Simulation summary

α-cristobalite SiO2(101) with 4.9 single silanols per nm², reaction O-SiH3* + glycol → O-SiH2(OCH2CH2OH)* + H2 (co-reactant's ligand exchange; following O-H* + SiH3(NiPr2) → O-SiH3* + HNiPr2; the grafted Si is bonded to one O of the surface), 1.63 nm² cell by r²SCAN+rVV10 (remark: charges from the smooth valence density) → net Bader charge of the reacting Si at the TS 2.90 e